First-principles data

(OH + H)/Si(100)-(2×1) (one pair per dimer, all OH on one side of the row), O atom (in OH; bonded to H, and to Si of the surface; accepting an H bond from O) of reacted H2O2 (split into 2 × OH (on Si)), coverage 0.85 per nm² | PBEsol ΔSCF on r2SCAN+rVV10 geometries (remark: not checked against measurements; other products may be lower) | O 1s core-level shift (CLS) referenced to the O with H and O as bonded neighbors in isolated gas-phase H2O2 -3.73 eV
clean Ru(0001) vs. β-Si3N4(0001) (6.0 OH/nm², 6.0 NH/nm²), initial uptake of tricarbonyl(trimethylenemethane)ruthenium after the inhibitor acetylacetone (enol) (100 Pa; a layer with a one-molecule gap in each cell wherever it stays), precursor at 10 Pa | transition-state theory on optB88-vdW//r2SCAN+rVV10 (no better than guessing on published processes) (remark: r2SCAN+rVV10 missed its lab check on sticking probabilities; first steps on ideal surfaces, not a film's selectivity; the slab has a lower form; this approach missed its lab check on selectivity; uptake on Ru(0001) is rough; uptake on hydroxylated Si3N4 may be too low) | decimal log of the ratio of uptake rates on Ru(0001) and on OH-terminated Si3N4 at 150 °C 12.7
β-Si3N4(0001) with 6.0 NH2 and 6.0 NH per nm², band of the less bonded N-H stretch of hydrogen-bonded NH2 bonded to Si (one mode per cell) at the reacting site after the step N-H* + Hf(NMe2)4 → N-Hf(NMe2)3* + HNMe2, 1.5 nm² cell | r2SCAN+rVV10 (remark: such values missed their lab check in r2SCAN+rVV10; the product may have lower forms) | ω_harm 3575 cm^-1 | harmonic freq. (deuterated, H → D) 2628 cm^-1
gaseous MoMe, name: methylmolybdenum | ωB97X-D3(BJ) | R_Mo–C 2.127 angstrom